Relaxed structures from a DFT study of a Ga vacancy near the interface of Al2O3 on As-terminated In0.5Ga0.5As(001)

They can include metastable forms and reference structures, such as a clean host or a free molecule. Learned potentials proposed many of the starting structures, and made any amorphous part.

A periodic cell (Al58As56Ga23H4In24O81, net moment 1 μB), relaxed in HSE06:
246
Lattice="11.849 0 0 0 11.7451 0 -0.5169 -0.4714 31.2563" pbc="T T T"
As 0.937 0.662 0.239
As 4.119 4.653 0.19
As 7.974 2.016 0.266
As 8.095 7.63 0.277
As 10.601 4.697 0.407
H 5.226 5.671 0.418
As 0.617 6.375 0.515
As 3.459 9.237 0.649
As 9.563 9.597 0.66
In 11.782 2.654 1.597
In 5.72 2.861 1.634
In 5.78 8.602 1.579
Ga 2.669 11.383 1.602
Ga 8.516 11.674 1.728
In 11.666 8.511 1.843
Ga 2.599 5.624 1.897
Ga 8.973 5.823 1.866
As 4.114 1.241 3.013
As 10.05 1.31 3.144
As 7.343 4.316 3.136
As 4.187 7.045 3.228
As 7.216 10.102 3.212
As 1.416 4.011 3.328
As 1.371 10.031 3.266
As 10.12 7.199 3.5
Ga 8.649 2.757 4.619
Ga 2.751 8.514 4.63
In 11.549 11.494 4.622
Ga 2.884 2.642 4.721
Ga 8.607 8.662 4.737
In 5.664 11.63 4.653
In 5.682 5.54 4.79
In 11.692 5.55 4.756
As 1.398 1.149 6.12
As 4.066 10.063 6.097
As 7.254 1.33 6.159
As 10.018 4.164 6.178
As 1.444 7.069 6.157
As 7.248 7.16 6.159
As 10.004 10.098 6.169
As 4.218 3.968 6.365
In 11.636 8.575 7.529
In 11.664 2.688 7.596
Ga 2.846 5.645 7.602
Ga 8.661 5.712 7.601
In 5.736 8.692 7.636
Ga 8.651 11.594 7.565
As 2.871 11.576 7.652
In 5.671 2.404 8.041
As 1.382 4.258 9.049
As 1.373 10.106 8.981
As 10.005 1.326 9.061
As 7.301 4.253 9.076
As 4.133 7.186 9.057
As 10.01 7.229 9.075
As 7.274 10.235 9.092
In 5.657 0.314 10.192
In 11.652 -0.095 10.472
Ga 8.718 2.878 10.543
In 5.753 5.778 10.528
In 11.617 5.774 10.535
Ga 2.82 8.708 10.499
Ga 8.677 8.773 10.548
Ga 2.555 3.148 10.848
As 4.259 10.306 11.75
As 1.363 1.392 11.992
As 7.345 1.435 11.974
As 10.095 4.272 12.041
As 1.383 7.255 11.957
As 7.308 7.282 11.99
As 10.104 10.213 12.018
As 4.195 4.373 12.135
Ga 2.858 -0.111 13.262
Ga 8.765 0.042 13.435
Ga 8.663 5.77 13.399
In 5.752 8.828 13.439
Ga 2.675 5.81 13.507
In -0.172 8.709 13.492
In -0.179 2.866 13.614
In 5.849 2.86 13.571
As 4.149 1.309 14.781
As 1.46 10.315 14.77
As 9.986 7.198 14.859
As 4.057 7.286 14.862
As 7.415 10.344 14.854
As 10.123 1.4 15.13
As 1.395 4.331 15.122
As 7.333 4.48 15.054
Ga 8.784 8.847 16.278
Ga 2.872 8.954 16.264
In 5.643 -0.134 16.356
Ga 2.796 2.605 16.396
Ga 8.719 3 16.482
In 5.517 5.828 16.508
In 11.528 5.85 16.486
In -0.058 -0.159 16.561
As 6.598 8.038 17.505
As 0.761 8.055 17.459
H 8.434 0.384 17.729
As 4.579 3.626 17.703
As 2.143 0.638 17.754
As 7.327 1.424 17.762
As 10.66 9.549 17.863
As 4.709 9.669 17.856
As 10.016 4.551 18.253
H 1.081 7.781 18.913
Al 3.032 3.97 19.435
O 9.605 -0.212 19.744
O 1.429 4.678 19.76
O 6.894 5.926 19.824
Al -0.145 3.767 19.874
Al 6.928 7.864 19.906
O 0.002 1.98 19.96
Al 8.648 5.737 19.986
Al 1.579 1.071 20.063
Al 7.466 1.767 20.2
O 6.953 9.632 20.2
O 4.516 0.354 20.334
O 8.79 7.51 20.399
Al 10.407 1.075 20.504
O 9.136 2.36 20.524
Al 8.339 10.694 20.518
O 2.771 2.504 20.607
O 3.839 5.175 20.568
Al 5.633 10.831 20.627
O 6.082 2.797 20.719
Al 4.493 1.955 20.804
O 7.127 0.185 20.94
Al 5.49 5.765 20.874
Al 2.149 5.848 21.051
O 5.461 7.53 21.083
O 1.138 -0.11 21.26
O 2.647 7.53 21.407
O 11.16 3.881 21.598
O 8.752 4.978 21.612
O 0.406 6.396 21.603
Al 9.845 8.266 21.67
O -0.301 8.899 21.839
O 9.144 9.897 21.877
Al 9.344 3.34 22.023
Al 4.153 8.328 22.015
O 4.749 10.043 22.024
O 10.509 0.766 22.281
O 6.25 5.139 22.401
Al 1.092 7.867 22.382
Al 0.652 10.416 22.357
O 4.406 2.667 22.515
Al 6.181 3.34 22.468
O 2.002 4.781 22.515
O 7.8 2.566 22.647
Al 0.2 5.002 22.64
Al 2.728 3.232 22.799
Al 7.929 5.905 22.935
O 9.276 7.183 22.991
O 1.936 9.412 23.023
Al 9.737 10.865 23.228
Al 11.425 1.862 23.338
O 1.252 2.442 23.318
Al 4.801 10.983 23.588
O 5.897 0.758 23.744
O 10.113 3.016 23.678
O 4.111 7.725 23.717
O 11.414 10.739 23.812
O 8.476 0.04 24.02
Al 7.473 1.498 24.024
O 3.549 0.516 24.13
O 1.242 7.313 24.08
O 7.091 7.06 24.236
O 6.124 3.155 24.314
O -0.394 5.18 24.327
O 8.32 4.861 24.398
O 6.138 10.026 24.384
Al 4.647 1.939 24.453
O 9.051 9.454 24.518
O 3.235 3.299 24.635
Al 8.807 7.732 24.628
Al 2.584 8.578 24.558
Al 5.394 7.18 24.788
Al 9.969 4.296 24.914
O 3.773 9.969 24.851
O -0.014 1.39 25.003
Al 7.718 10.464 24.969
Al 6.684 4.625 25.12
Al 1.532 2.377 25.226
O 5.117 5.475 25.271
Al 0.82 6.115 25.319
Al -0.122 -0.291 25.399
Al 3.03 -0.303 25.68
O 7.893 1.659 25.822
Al 3.601 4.614 25.827
O 2.47 5.894 25.938
O 1.363 10.732 25.933
O 9.58 6.995 25.96
Al 5.327 9.841 26
O 2.471 1.292 26.291
O 4.95 1.966 26.271
O 0.987 3.659 26.256
O 5.33 8.084 26.316
O 2.234 8.429 26.313
O 10.337 0.044 26.49
O 9.862 3.446 26.456
Al 9.524 1.661 26.614
O 7.122 10.235 26.602
Al 6.559 2.321 26.792
O 6.819 4.083 26.762
O 0.301 6.716 26.905
O 4.417 11.095 26.889
Al 10.59 7.548 27.258
O 11.154 9.247 27.277
Al 1.146 9.545 27.345
O 3.508 3.844 27.459
Al 2.149 6.976 27.476
Al 3.505 2.025 27.55
Al 1.116 3.639 27.989
Al 5.212 7.602 28.049
Al 10.644 10.823 28
O 3.837 6.513 28.241
Al 9.697 3.69 28.327
Al 7.706 10.001 28.266
O 9.377 1.918 28.377
Al 6.76 4.835 28.359
O 6.595 6.569 28.415
O 8.414 8.446 28.395
O 0.489 11.117 28.375
O 6.901 2.02 28.458
O 1.865 2.11 28.632
O 11.362 4.081 28.689
O 1.683 5.285 28.7
O 1.793 8.439 28.656
O 9.061 11.101 28.719
Al 4.762 11.204 28.654
O 8.469 4.903 28.758
O 10.352 6.736 28.839
O 4.718 9.138 28.79
O 4.465 1.322 28.903
Al 3.619 4.882 28.981
O 6.558 11.155 29.01
Al 8.443 6.836 29.106
Al 7.999 0.787 29.221
O 5.421 4.095 29.218
O 3.002 11.014 29.225
Al 1.572 0.435 29.371
Al -0.077 5.708 29.351
Al 3.079 9.245 29.602
Al 5.66 2.354 29.729
H 9.452 9.353 30.486

A periodic cell (Al58As56Ga23H4In24O81, charge -1), relaxed in HSE06:
246
Lattice="11.849 0 0 0 11.7451 0 -0.5169 -0.4714 31.2563" pbc="T T T"
As 7.987 2.126 0.222
As 4.157 4.822 0.248
As 0.914 0.8 0.259
As 8.104 7.846 0.283
As 10.792 5.051 0.437
H 5.279 5.84 0.387
As 0.768 6.764 0.597
As 3.385 9.379 0.688
As 9.609 9.774 0.691
In 0.015 2.891 1.583
In 5.744 8.816 1.609
Ga 2.675 11.551 1.639
In 5.708 2.975 1.661
Ga 8.553 0.093 1.778
Ga 9.016 6.051 1.844
Ga 2.642 5.816 1.987
In 11.706 8.838 2.071
As 4.098 1.384 2.989
As 7.376 4.495 3.047
As 10.139 1.482 3.106
As 7.261 10.24 3.229
As 1.529 4.122 3.35
As 4.194 7.304 3.272
As 10.153 7.345 3.539
As 1.396 10.437 3.511
Ga 8.701 2.926 4.506
In 5.656 0.033 4.609
In 11.758 5.65 4.712
In 5.726 5.745 4.704
Ga 2.763 8.761 4.738
Ga 8.678 8.821 4.793
Ga 2.634 2.398 4.914
In 11.721 0.387 5.009
As 7.372 1.399 6.053
As 4.152 4.172 6.064
As 10.053 4.251 6.117
As 7.314 7.26 6.149
As 10.118 10.282 6.133
As 1.464 7.191 6.163
As 4.179 10.228 6.228
In 11.668 2.394 7.137
Ga 2.819 5.622 7.535
In 11.674 8.701 7.543
Ga 8.695 -0.111 7.582
As 2.691 -0.043 7.566
In 5.772 2.815 7.551
Ga 8.708 5.757 7.567
In 5.737 8.654 7.685
As 1.355 4.017 8.79
As 10.098 1.327 9.01
As 4.134 7.101 9.048
As 10.114 7.188 9.049
As 4.227 1.227 9.072
As 7.357 4.264 9.067
As 1.504 10.089 9.093
As 7.382 10.127 9.075
Ga 2.743 2.741 10.415
In -0.172 5.532 10.358
In 11.673 -0.147 10.481
Ga 8.754 2.782 10.474
In 5.727 5.685 10.545
Ga 2.818 8.53 10.546
Ga 8.743 8.651 10.532
In 5.813 11.515 10.602
As 1.356 7.036 11.907
As 1.397 1.341 11.955
As 7.39 1.364 11.987
As 4.122 4.162 11.975
As 10.11 4.175 11.994
As 7.322 7.184 11.98
As 4.2 10 11.988
As 10.125 10.123 12.001
Ga 2.802 -0.195 13.275
Ga 8.789 -0.065 13.444
Ga 2.685 5.596 13.427
Ga 8.682 5.664 13.36
In -0.163 8.559 13.424
In 5.792 2.787 13.503
In -0.159 2.754 13.559
In 5.778 8.594 13.576
As 4.148 1.208 14.773
As 9.989 7.093 14.837
As 1.427 10.174 14.754
As 4.019 7.063 14.882
As 7.431 10.233 14.867
As 7.319 4.373 15.01
As 10.139 1.305 15.117
As 1.391 4.199 15.115
Ga 2.863 8.814 16.221
In 5.64 -0.241 16.34
Ga 8.803 8.735 16.278
Ga 2.784 2.481 16.396
Ga 8.695 2.891 16.441
In 5.525 5.686 16.532
In 11.534 5.746 16.458
In -0.076 11.455 16.55
As 0.755 7.943 17.461
As 6.586 7.939 17.488
As 2.117 0.516 17.749
As 4.561 3.505 17.732
H 8.428 0.304 17.752
As 7.314 1.336 17.765
As 4.675 9.558 17.816
As 10.655 9.43 17.881
As 9.986 4.498 18.243
H 1.083 7.648 18.911
Al 3.012 3.943 19.428
O 9.623 -0.244 19.751
O 1.412 4.662 19.757
O 6.88 5.901 19.833
Al -0.163 3.748 19.867
Al 6.914 7.845 19.895
Al 1.559 1.038 20.041
O -0.01 1.961 19.95
Al 8.635 5.713 19.978
Al 7.454 1.737 20.199
O 6.944 9.62 20.182
O 4.544 0.335 20.333
O 8.775 7.488 20.401
Al 10.403 1.057 20.511
O 9.12 2.333 20.534
O 2.752 2.459 20.548
Al 8.346 10.668 20.511
O 3.822 5.163 20.551
O 6.078 2.77 20.727
Al 5.653 10.824 20.666
Al 4.473 1.948 20.771
Al 5.471 5.753 20.873
O 7.148 0.16 20.97
Al 2.137 5.836 21.041
O 5.451 7.519 21.087
O 1.115 -0.121 21.265
O 2.642 7.517 21.413
O 11.151 3.863 21.596
O 8.741 4.964 21.611
O 0.396 6.387 21.6
Al 9.834 8.244 21.669
O -0.314 8.884 21.846
O 9.131 9.874 21.882
Al 9.329 3.326 22.024
Al 4.146 8.318 22.025
O 4.748 10.034 22.042
O 10.5 0.759 22.291
O 6.23 5.127 22.401
Al 1.087 7.857 22.381
Al 0.635 10.405 22.362
O 4.373 2.669 22.497
Al 6.158 3.325 22.47
O 1.993 4.775 22.51
Al 0.189 4.99 22.634
O 7.784 2.565 22.663
Al 2.72 3.244 22.857
Al 7.908 5.894 22.928
O 9.255 7.17 22.994
O 1.926 9.408 23.024
Al 9.718 10.842 23.236
Al 11.412 1.862 23.344
O 1.239 2.449 23.345
Al 4.782 10.982 23.605
O 5.879 0.761 23.749
O 10.101 3.017 23.679
O 4.099 7.728 23.731
O 11.395 10.723 23.82
O 8.459 0.022 24.024
Al 7.464 1.483 24.022
O 3.535 0.52 24.147
O 1.236 7.31 24.078
O 7.069 7.051 24.246
O 6.089 3.165 24.316
O 11.444 5.182 24.319
O 8.299 4.859 24.393
O 6.119 10.025 24.399
Al 4.633 1.941 24.473
O 9.029 9.438 24.525
Al 8.789 7.714 24.635
Al 2.567 8.579 24.57
O 3.225 3.311 24.657
Al 5.376 7.188 24.811
Al 9.952 4.308 24.905
O 3.754 9.972 24.864
O -0.04 1.386 25.012
Al 7.703 10.453 24.983
Al 6.662 4.634 25.119
Al 1.5 2.377 25.257
O 5.096 5.484 25.288
Al 0.802 6.123 25.32
Al -0.145 -0.298 25.405
Al 3.014 -0.298 25.699
O 7.881 1.673 25.807
Al 3.586 4.626 25.858
O 1.345 10.739 25.941
O 2.443 5.892 25.954
O 9.564 6.978 25.965
Al 5.312 9.847 26.019
O 2.455 1.299 26.308
O 4.93 1.979 26.282
O 0.956 3.66 26.278
O 5.312 8.091 26.341
O 2.211 8.431 26.323
O 9.841 3.458 26.442
O 10.306 0.039 26.483
Al 9.51 1.666 26.604
O 7.102 10.247 26.613
Al 6.545 2.337 26.779
O 6.807 4.101 26.766
O 0.277 6.733 26.888
O 4.405 11.103 26.899
Al 10.571 7.541 27.273
O 11.13 9.249 27.277
Al 1.122 9.55 27.352
O 3.491 3.86 27.484
Al 2.096 6.974 27.506
Al 3.476 2.043 27.578
Al 1.074 3.669 28.016
Al 10.617 10.823 27.999
Al 5.168 7.612 28.081
Al 9.666 3.709 28.294
O 3.796 6.518 28.255
Al 7.682 10.009 28.281
O 9.368 1.934 28.361
O 6.892 1.998 28.427
Al 6.734 4.851 28.372
O 8.403 8.457 28.373
O 0.454 11.13 28.381
O 6.56 6.585 28.461
O 1.841 2.135 28.638
O 11.317 4.085 28.707
O 1.636 5.284 28.749
O 1.76 8.457 28.666
O 9.038 11.113 28.716
Al 4.734 11.213 28.671
O 8.442 4.905 28.781
O 4.667 9.147 28.818
O 4.449 1.334 28.919
O 10.321 6.744 28.859
Al 3.571 4.898 29.02
O 6.529 11.149 29.03
Al 8.427 6.872 29.14
Al 8 0.803 29.227
O 5.412 4.08 29.224
O 2.961 11.043 29.203
Al 1.531 0.461 29.381
Al -0.193 5.676 29.519
Al 3.022 9.284 29.623
Al 5.679 2.348 29.715
H 9.569 9.503 30.534

A periodic cell (Al116As112Ga47H8In48O162, charge +1), relaxed in HSE06:
493
Lattice="11.849 11.7451 0 -11.849 11.7451 0 -0.5169 -0.4714 31.2563" pbc="T T T"
As 4.147 4.695 0.209
As 0.928 12.427 0.236
As -10.913 12.46 0.223
As 7.938 13.786 0.244
As 4.147 16.447 0.199
As -3.724 7.71 0.29
As -3.907 13.783 0.251
As -3.75 19.434 0.276
As -1.197 4.8 0.42
H 5.244 5.731 0.411
As -1.237 16.52 0.401
H 5.237 17.489 0.401
As 0.67 6.458 0.517
As 0.631 18.186 0.483
As -8.384 9.334 0.633
As 3.447 9.283 0.648
As 9.567 9.652 0.641
As -2.249 9.666 0.673
In -6.059 8.697 1.545
In -0.037 2.722 1.575
In 5.769 8.642 1.57
Ga 2.663 11.427 1.616
Ga -9.185 11.459 1.598
In -0.07 14.447 1.564
Ga 8.494 11.713 1.739
In -6.126 14.666 1.667
In 5.723 14.674 1.668
Ga -3.336 11.719 1.774
In -0.185 20.302 1.843
Ga 2.627 5.666 1.928
Ga -2.839 5.903 1.885
In -0.141 8.58 1.886
Ga 2.602 17.425 1.883
Ga -2.866 17.629 1.882
As -7.73 13.037 3.018
As 4.113 13.045 3.002
As -4.474 4.39 3.122
As -1.787 13.106 3.14
As 10.06 13.112 3.096
As -4.495 16.109 3.146
As 4.194 7.099 3.248
As -4.625 10.143 3.23
As 7.21 10.139 3.195
As 4.171 18.909 3.158
As 1.361 21.837 3.249
As 1.431 4.052 3.341
As 1.403 10.093 3.314
As 1.402 15.82 3.278
As -1.699 7.267 3.522
As -1.725 19.006 3.508
In 11.509 11.518 4.601
In 5.639 11.649 4.63
Ga -3.199 14.538 4.627
Ga 8.683 14.555 4.591
Ga 2.724 20.313 4.621
Ga 2.812 8.597 4.696
Ga 8.589 8.699 4.744
In -0.248 11.597 4.66
In -6.185 11.678 4.66
Ga -8.952 14.425 4.739
Ga 2.844 14.451 4.677
In -0.162 17.333 4.743
In 5.706 17.458 4.682
In -0.116 5.624 4.77
Ga -3.188 8.74 4.775
In -6.171 17.317 4.8
As -7.798 10.109 6.086
As 4.122 10.145 6.143
As -10.475 12.916 6.087
As 1.418 13.022 6.126
As 7.296 13.092 6.074
As 1.415 18.874 6.145
As -1.808 4.216 6.161
As 1.475 7.127 6.189
As -4.579 7.226 6.155
As -1.78 10.162 6.199
As 9.965 10.151 6.177
As -4.578 13.095 6.163
As -1.839 15.952 6.169
As 4.165 15.951 6.153
As -4.6 18.921 6.168
As -7.61 15.727 6.384
In -0.258 20.348 7.524
In -0.186 2.717 7.597
Ga 2.853 5.661 7.616
Ga -3.179 5.752 7.609
In -0.153 8.642 7.607
In -6.123 8.729 7.646
In 5.711 8.692 7.634
As -9.02 11.609 7.622
Ga -3.161 11.632 7.593
Ga 2.761 11.582 7.635
Ga 8.627 11.644 7.6
In -0.174 14.508 7.597
In 5.752 14.517 7.638
Ga 2.788 17.438 7.603
Ga -3.198 17.468 7.612
In -6.145 14.15 8.066
As -10.491 10.118 8.967
As 4.128 18.951 9.04
As -4.541 4.298 9.087
As 1.372 4.274 9.053
As -1.827 7.246 9.069
As 4.133 7.184 9.082
As 1.402 10.125 9.107
As -4.555 10.244 9.086
As 7.311 10.17 9.09
As -1.797 13.095 9.072
As 4.14 13.06 9.1
As 10.014 13.087 9.059
As -4.532 16.002 9.1
As 1.403 16.009 9.063
As -1.823 18.946 9.084
In -6.141 12.062 10.21
In -0.203 -0.1 10.481
Ga -3.158 2.843 10.531
In -0.272 5.754 10.547
In 5.754 5.774 10.547
Ga -9.028 8.718 10.494
In -0.198 11.636 10.536
Ga 2.778 14.564 10.54
In -0.189 17.494 10.526
Ga 2.767 8.633 10.555
Ga 8.7 8.726 10.559
Ga -3.186 8.762 10.554
In 5.743 11.62 10.596
Ga -3.09 14.627 10.558
In 5.692 17.511 10.556
Ga 2.517 3.17 10.875
As -7.597 10.324 11.74
As 1.398 18.998 11.948
As 1.353 1.387 12
As -1.799 4.246 12.042
As 1.347 7.184 12.006
As -4.564 7.265 11.978
As 4.178 10.069 11.997
As -1.781 10.202 12.033
As 10.106 10.196 12.019
As 1.38 13.14 11.99
As -4.478 13.187 11.984
As 7.35 13.158 12.014
As 4.127 16.023 12.043
As -4.532 18.999 12.022
As 4.187 4.363 12.146
As -1.719 16.017 12.055
Ga -8.995 11.631 13.277
Ga 2.791 11.613 13.311
Ga -3.221 5.756 13.407
In -6.113 8.819 13.426
Ga -3.165 17.488 13.415
In -0.204 8.691 13.494
Ga -3.096 11.774 13.468
Ga 8.766 11.751 13.473
In 5.786 14.611 13.54
Ga 2.693 17.49 13.458
In -0.162 20.434 13.485
In -0.209 2.846 13.618
Ga 2.65 5.756 13.554
In 5.757 8.675 13.593
In -6.002 14.589 13.573
In -0.141 14.577 13.601
As -10.395 10.298 14.769
As 1.417 10.27 14.813
As -7.699 13.045 14.793
As 4.144 13.024 14.786
As 4.045 19 14.825
As -1.889 7.18 14.859
As -4.459 10.322 14.86
As 7.416 10.296 14.887
As -1.848 18.932 14.864
As -4.55 4.446 15.038
As 4.017 7.189 14.967
As -1.729 1.367 15.144
As 1.371 4.28 15.148
As -1.712 13.133 15.126
As 1.412 16.051 15.116
As -4.519 16.203 15.061
Ga -8.983 8.917 16.247
Ga -3.093 8.818 16.283
Ga 8.803 8.816 16.305
Ga 2.841 8.921 16.31
In -6.219 11.586 16.37
In 5.633 11.583 16.364
Ga -9.063 14.312 16.422
Ga 2.8 14.326 16.403
Ga -3.157 2.976 16.471
In -6.353 5.811 16.492
In -0.344 5.834 16.484
Ga -3.129 14.716 16.475
In -0.304 17.568 16.477
In 5.523 5.756 16.573
In -11.906 11.554 16.579
In -0.09 11.557 16.59
As -5.274 8.015 17.502
As 0.722 8.03 17.494
As 6.591 8.007 17.509
As 0.768 19.773 17.461
H -3.41 12.103 17.723
H 8.425 12.116 17.734
As -7.268 15.296 17.749
As 4.579 15.361 17.709
As -9.71 12.348 17.772
As 2.126 12.358 17.753
As -4.517 13.14 17.758
As 7.314 13.15 17.761
As -1.228 9.515 17.886
As -7.159 9.633 17.85
As 4.706 9.636 17.869
As -1.173 21.259 17.89
As -1.853 4.529 18.247
As -1.836 16.281 18.244
H 1.017 7.729 18.948
H 1.111 19.502 18.91
Al 3.02 3.96 19.443
Al 3.027 15.71 19.431
O -2.247 11.525 19.74
O 9.601 11.516 19.736
O 1.418 4.669 19.755
O -4.966 5.917 19.819
O 1.422 16.418 19.757
O -4.959 17.657 19.824
Al -0.157 3.756 19.864
Al -4.931 7.857 19.901
Al 6.924 7.853 19.907
Al -0.15 15.503 19.868
O -0.005 1.968 19.958
Al -3.212 5.727 19.975
O 0.002 13.717 19.959
Al -3.204 17.47 19.976
Al -10.279 12.806 20.072
Al 1.577 12.806 20.06
O -4.904 9.628 20.188
O 6.948 9.621 20.196
Al -4.378 13.499 20.191
Al 7.457 13.502 20.193
O -7.327 12.1 20.315
O 4.514 12.094 20.324
O -3.071 7.499 20.396
O -3.064 19.243 20.395
Al -1.451 1.061 20.495
O -2.72 2.345 20.518
Al -3.514 10.684 20.511
Al 8.333 10.684 20.515
Al -1.442 12.811 20.499
O -2.712 14.096 20.519
O 3.831 5.169 20.565
Al -6.217 10.831 20.625
Al 5.626 10.821 20.616
O -9.092 14.246 20.646
O 2.767 14.244 20.608
O 3.831 16.915 20.567
O -5.752 14.54 20.711
O 6.079 14.537 20.715
Al -7.346 13.706 20.774
Al 4.491 13.696 20.794
Al -6.367 5.759 20.871
Al 5.485 5.754 20.874
O -4.721 11.922 20.942
O 7.121 11.92 20.936
Al 2.141 5.843 21.048
Al 2.142 17.588 21.047
O -6.393 7.524 21.083
O 5.458 7.519 21.085
O -10.717 11.627 21.269
O 1.134 11.627 21.261
O 2.641 7.523 21.407
O 2.64 19.269 21.407
O -0.697 3.871 21.589
O -3.103 4.968 21.6
O 0.401 6.388 21.602
O -0.691 15.616 21.594
O -3.098 16.713 21.604
O 0.4 18.135 21.602
Al -2.01 8.256 21.662
Al -2.008 20.002 21.663
O -0.307 8.889 21.84
O -0.306 20.636 21.843
O -2.711 9.887 21.872
O 9.139 9.887 21.874
Al -2.51 3.332 22.012
Al -7.702 8.325 22.009
Al 4.149 8.321 22.01
O -7.107 10.042 22.017
O 4.741 10.037 22.017
Al -2.505 15.077 22.016
O -1.349 0.751 22.274
O -1.344 12.5 22.277
O -5.603 5.134 22.399
Al 1.086 7.856 22.385
Al -11.201 10.405 22.359
Al 0.649 10.405 22.353
O -5.599 16.875 22.401
Al 1.087 19.602 22.383
O 1.997 4.764 22.503
O -7.43 14.4 22.503
O 4.405 14.403 22.511
Al -5.663 15.075 22.461
Al 6.177 15.08 22.463
O 1.997 16.519 22.511
Al 0.198 4.988 22.631
O -4.046 14.301 22.646
O 7.795 14.305 22.642
Al 0.197 16.739 22.635
Al 2.721 3.201 22.743
Al 2.723 14.967 22.784
Al -3.921 5.896 22.921
Al -3.919 17.642 22.923
O -2.579 7.173 22.985
O -9.918 9.403 23.025
O 1.929 9.402 23.025
O -2.578 18.92 22.984
Al -2.112 10.86 23.216
Al 9.736 10.86 23.218
Al -0.428 1.851 23.327
O 1.248 2.426 23.302
Al -0.426 13.599 23.329
O 1.251 14.176 23.313
Al -7.05 10.978 23.582
Al 4.797 10.978 23.579
O -1.741 3.005 23.667
O -7.743 7.724 23.715
O 4.107 7.722 23.715
O -5.951 12.493 23.749
O 5.896 12.497 23.745
O -1.737 14.753 23.672
O -0.438 10.733 23.809
O -0.438 22.482 23.813
O -3.374 11.77 24.016
O 8.472 11.773 24.013
Al -4.372 13.23 24.016
Al 7.476 13.233 24.012
O 1.241 7.299 24.084
O -8.303 12.257 24.119
O 3.546 12.257 24.124
O 1.238 19.05 24.085
O -4.761 7.039 24.245
O -4.761 18.791 24.239
O -0.395 5.17 24.319
O -5.725 14.896 24.312
O 6.119 14.902 24.313
O -0.395 16.919 24.326
O -3.526 4.854 24.384
O -5.716 10.009 24.374
O 6.131 10.014 24.374
Al -7.206 13.684 24.434
Al 4.644 13.682 24.442
O -3.527 16.601 24.387
O -2.8 9.438 24.517
O 9.047 9.443 24.518
O 3.228 3.293 24.613
Al -3.042 7.716 24.626
Al -9.267 8.573 24.553
Al 2.581 8.569 24.554
O 3.228 15.041 24.627
Al -3.046 19.466 24.621
Al -6.46 7.18 24.785
Al 5.39 7.178 24.785
O -8.08 9.966 24.849
O 3.767 9.965 24.847
Al -1.882 4.289 24.896
Al -1.883 16.035 24.902
O -0.021 1.399 25.001
Al -4.134 10.448 24.956
Al 7.712 10.452 24.956
O -0.022 13.136 25
Al -5.168 4.64 25.101
Al -5.168 16.378 25.101
Al 1.536 2.384 25.204
Al 1.529 14.121 25.217
O 5.111 5.473 25.261
Al 0.825 6.09 25.318
O 5.107 17.221 25.266
Al 0.818 17.848 25.322
Al -11.971 11.461 25.392
Al -0.125 11.453 25.391
Al -8.821 11.444 25.669
Al 3.025 11.439 25.671
Al 3.599 4.606 25.806
O -3.948 13.405 25.81
O 7.902 13.412 25.805
Al 3.598 16.355 25.817
O 2.479 5.895 25.941
O -10.489 10.736 25.934
O 1.358 10.733 25.934
O 2.47 17.637 25.944
O -2.269 6.983 25.962
Al -6.525 9.839 25.991
Al 5.32 9.839 25.99
O -2.269 18.731 25.954
O 0.995 3.673 26.239
O -6.521 8.082 26.317
O 5.327 8.082 26.316
O 2.232 8.43 26.311
O -9.384 13.04 26.278
O 2.466 13.035 26.285
O -6.903 13.714 26.258
O 4.947 13.711 26.262
O 0.99 15.405 26.252
O 2.229 20.174 26.309
O -1.982 3.449 26.445
O -1.986 15.192 26.449
O -1.513 11.785 26.487
O 10.335 11.789 26.482
Al -2.32 1.663 26.598
O -4.731 10.235 26.593
O 7.113 10.241 26.592
Al -2.32 13.405 26.603
O -5.032 15.837 26.748
O 6.821 15.844 26.749
Al -5.29 14.075 26.758
Al 6.56 14.081 26.755
O 0.308 6.7 26.908
O -7.427 11.102 26.875
O 4.412 11.094 26.883
O 0.301 18.448 26.918
Al -1.261 19.293 27.245
Al -1.25 7.539 27.25
O -0.695 9.239 27.275
Al 1.145 9.544 27.34
O -0.699 20.989 27.27
Al 1.142 21.291 27.336
O 3.515 3.847 27.449
Al 2.155 6.979 27.468
Al -8.343 13.773 27.53
Al 3.504 13.768 27.536
O 3.514 15.588 27.454
Al 2.156 18.724 27.47
Al 1.114 3.644 27.974
Al 5.211 7.605 28.049
Al -1.208 10.817 27.991
Al 10.636 10.821 27.986
Al 1.113 15.381 27.985
Al -6.636 7.607 28.05
O 3.839 18.261 28.247
Al -2.151 3.699 28.299
Al -5.087 4.838 28.349
O 3.837 6.516 28.251
Al -4.148 10.007 28.256
Al 7.696 10.007 28.254
Al -2.155 15.442 28.306
Al -5.093 16.578 28.347
O -2.471 1.925 28.367
O -5.255 6.571 28.437
O -3.443 8.454 28.401
O 8.399 8.453 28.391
O -11.373 11.117 28.375
O 0.482 11.112 28.378
O -2.471 13.667 28.371
O -4.945 13.766 28.426
O 6.903 13.764 28.42
O -5.258 18.312 28.425
O 1.862 2.118 28.615
Al -7.088 11.211 28.636
Al 4.757 11.202 28.645
O 1.862 13.855 28.627
O -0.489 4.087 28.682
O 1.689 5.272 28.709
O 1.793 8.438 28.653
O -2.79 11.105 28.714
O 9.055 11.106 28.71
O -0.492 15.835 28.681
O 1.69 17.019 28.703
O 1.79 20.186 28.651
O -3.379 4.903 28.761
O -1.495 6.742 28.841
O -7.134 9.147 28.782
O 4.717 9.142 28.791
O -3.385 16.646 28.755
O -1.51 18.489 28.829
O -7.389 13.072 28.893
O 4.459 13.067 28.896
Al 3.617 4.879 28.971
O -5.292 11.166 29.001
O 6.555 11.164 29.004
Al 3.62 16.624 28.97
Al -3.402 6.845 29.106
Al -3.413 18.586 29.094
O -8.858 11.031 29.187
O 2.996 11.019 29.217
Al -3.85 12.539 29.196
Al 7.998 12.539 29.191
O -6.424 15.831 29.219
O 5.431 15.831 29.216
Al -10.284 12.193 29.343
Al -0.078 17.469 29.317
Al -0.075 5.711 29.351
Al 1.566 12.181 29.36
Al -8.777 9.27 29.578
Al 3.075 9.252 29.594
Al -6.178 14.088 29.693
Al 5.671 14.086 29.688
H -2.384 9.434 30.495
H -2.405 21.143 30.462
